{"formula": "ordered Cs0.5Li0.5O", "sg": "C2/c, no. 15", "xc": "SevenNet-l3i5 (machine-learned potential)", "remark": "doubtful: it relaxed to a cell whose proportions differ from the given one's by over 8%; without LO-TO splitting", "top zone-centre optical mode [cm-1]": 813}
{"formula": "Zr3Co2Cu", "sg": "P4/mmm, no. 123", "xc": "PBEsol", "V/N [Å³/atom]": 15.9}
{"formula": "PbHg5S4Se2", "sg": "P3m1, no. 156", "xc": "TPSS", "calculated bandgap energy [eV]": 0.00}
{"formula": "Rb3K3Cd6AsP5", "sg": "P31m, no. 157", "xc": "PET-OMat-S (machine-learned potential)", "E_form [eV/atom]": -0.35}